r2SCAN+rVV10 run on unsupported 8-cation-layer (110) slab cleaved from ferroelectric o-Hf0.5Zr0.5O2 (Pca21), [001] polar axis, Hf and Zr on alternating atomic planes, H2O adsorbed on both surfaces at 1 per 37 Å² each (remark: not checked against measurements) finished: avg. cation Bader charge, cation layer no. 1 from surface, avg. of both faces = 2.65 e, avg. cation Bader charge, cation layer no. 2 from surface, avg. of both faces = 2.67 e, avg. cation Bader charge, cation layer no. 3 from surface, avg. of both faces = 2.67 e, avg. cation Bader charge, cation layer no. 4 from surface, avg. of both faces = 2.67 e
r2SCAN+rVV10 run on unsupported 6-cation-layer (010) slab cleaved from ferroelectric o-HfO2 (Pca21), polar c axis, +3% in-plane biaxial strain, unpassivated (remark: not checked against measurements; it may have no barrier to the lower form; only metastable) finished: avg. cation Bader charge, cation layer no. 1 from surface, avg. of both faces = 2.57 e, avg. cation Bader charge, cation layer no. 2 from surface, avg. of both faces = 2.65 e, avg. cation Bader charge, cation layer no. 3 from surface, avg. of both faces = 2.67 e
r2SCAN+rVV10 run on free-standing (100) slab of cubic (Fm-3m) ZrO2 with 6 cation layers, both faces clean, not allowed to lower its symmetry (remark: not checked against measurements; keeps its phase only while its symmetry is held) finished: avg. cation Bader charge, cation layer no. 1 from surface, avg. of both faces = 2.57 e, avg. cation Bader charge, cation layer no. 2 from surface, avg. of both faces = 2.70 e, avg. cation Bader charge, cation layer no. 3 from surface, avg. of both faces = 2.71 e